r2SCAN+rVV10 gives the reaction O-H* + Hf(NMe2)4 → O-Hf(NMe2)3* + HNMe2 (Hf(NMe2)4 = tetrakis(dimethylamido)hafnium) at a full inhibitor layer of p-toluidine (bound by toluidine + OH* → C7H8N* + H2O; 4.2 per nm²), less one molecule per cell, on amorphous HfO2 with 6.7 OH per nm² (1.19 nm² cell) (remark: not checked against measurements; from a constrained structure, not a true saddle; one patch of a glass that a learned potential made) a transition-state energy referenced to the reactants at infinite separation of 1.91 eV, an activation energy from the adsorbed state of 2.85 eV and a ΔE‡ shift of the TS level by the inhibitor (inhibited − uninhibited, best site on each) of 3.96 eV.
r2SCAN+rVV10 gives the reaction MoCl5 → MoCl4* + Cl* at a full inhibitor layer of (dimethylamino)trimethylsilane (bound by SiMe3(NMe2) → SiC5H14N* + ½ H2; 2.2 per nm²), less one molecule per cell, on bare Ru(10-10) surface (cell footprint 0.92 nm²) (remark: not checked against measurements; r2SCAN+rVV10's magnetism here may be an artefact) a transition-state energy referenced to the reactants at infinite separation of -5.94 eV, an activation energy from the adsorbed state of 0.42 eV, a ΔE‡ shift of the TS level by the inhibitor (inhibited − uninhibited, best site on each) of 1.20 eV and an E(adsorbed products) − E(separated reactants) of -6.61 eV.
r2SCAN+rVV10 predicts that the reaction W(CO)6 → W(CO)5* + CO* at a full inhibitor layer of aniline (bound by aniline → C6H6N* + ½ H2; 2.7 per nm²), less one molecule per cell, on bare W(110) (1.48 nm² cell) (remark: not checked against measurements; from a constrained structure, not a true saddle; the top may be a constrained point on the way into the layer) has a transition-state energy referenced to the reactants at infinite separation of -0.51 eV and a ΔE‡ shift of the TS level by the inhibitor (inhibited − uninhibited, best site on each) of 4.92 eV.
rev-vdW-DF2//r2SCAN+rVV10 gives the reaction [C4H7O2]* + Mo(CO)6 → [C4H7O2]Mo(CO)5* + CO at a full inhibitor layer of butanoic acid (bound by nPrCOOH → C4H7O2* + ½ H2; 5.6 per nm²) on bare TiN(100) slab (cell footprint 1.78 nm²) (remark: not checked against measurements; from a constrained structure, not a true saddle) a transition-state energy referenced to the reactants at infinite separation of 6.05 eV and an activation energy from the adsorbed state of 6.42 eV.